Simulation summary

1. Th segregated at the Σ7 (321)[-111] symmetric tilt grain boundary in fcc Ir, solute coverage of one atom per 0.83 nm²: PBEsol (remark: the same calculation in r2SCAN missed its lab check) segregation energy from a substitutional site in bulk Ir (negative if bound) (most stable site) -2.19 eV